Calculated properties

tetragonal Pb₂Ni₂BaO₇ [I4/mmm]
functional: AM05
remark: not the ground state
net moment: 0.3 μB per atom

rhombohedral FeLiO₃ [R3̄]
functional: DFT (r2SCAN)
net moment: 0.0 μB per atom